Q: What does r2SCAN + spin-orbit coupling give for Al₂Pd₃Mn [P4/mmm, No. 123]?
A: The orbital moment per Mn atom (M ∥ c) is 0.010 Bohr magnetons and the μ_orb of Mn (spins ∥ a) is 0.011 Bohr magnetons.